First-principles data

We ran r2SCAN on Sn$_{2}$Si$_{7}$C (11$\bar{2}$0) (R3m, no. 160) (3.8 Å film) and found that its E$_{vac}$ − E$_{CBM}$ is 4.66 eV.
When YLF (0 0 1) (I4$_{1}$/a, no. 88) (10.7 Å film) is calculated with r2SCAN+rVV10, the E$_{vac}$ − E$_{CBM}$ is 1.39 eV.
We ran LDA on Sr$_{2}$Pb (0 0 1) (Pnma, no. 62) (5.0 Å film) and found that its E$_{vac}$ − E$_{CBM}$ is 0.87 eV.
We ran r2SCAN+D4 on silver(III) oxide (1 1 0) (Fdd2, no. 43) (16.2 Å film) and found that its E$_{vac}$ − E$_{CBM}$ is 6.07 eV.
We ran HSE06 on Ca$_{2}$MgS$_{3}$ (0 1 0) (Immm, no. 71) (13.8 Å film) and found that its E$_{vac}$ − E$_{CBM}$ is 1.76 eV.
We ran HISS on the (10-11) surface of Na2ThAs2 (P-3m1) (17.2 Å film) and found that its E$_{vac}$ − E$_{CBM}$ is 4.14 eV.
We ran r2SCAN on a sheet of ordered Hf$_{0.5}$Ti$_{0.5}$Se$_{2}$ and found that its E$_{vac}$ − E$_{CBM}$ is 5.39 eV.
When a neutral Zr vacancy defect (v$_{Zr}$) in a sheet of ZrSHBr (48-atom cell) is calculated with r2SCAN (remark: doubtful), the E$_{vac}$ − E$_{CBM}$ is 4.92 eV.
When a sheet of Hf$_{2}$TiS$_{5}$Se (Cm, no. 8) (2 layers) is calculated with r2SCAN+rVV10, the E$_{vac}$ − E$_{CBM}$ is 5.58 eV.
When SrCaZn$_{2}$Sn$_{2}$ (11$\bar{2}$0) (P3m1, no. 156) (9.3 Å film) is calculated with TASK, the E$_{vac}$ − E$_{CBM}$ is 2.78 eV.
We ran HISS on RaAs$_{2}$O$_{6}$ (10$\bar{1}$1) (P$\bar{3}$1m, no. 162) (13.9 Å film) and found that its E$_{vac}$ − E$_{CBM}$ is 2.48 eV.
When the (11-20) surface of KNaGe2As2 (P3m1) (7.6 Å film) is calculated with PBEsol+D3(BJ), the E$_{vac}$ − E$_{CBM}$ is 2.58 eV.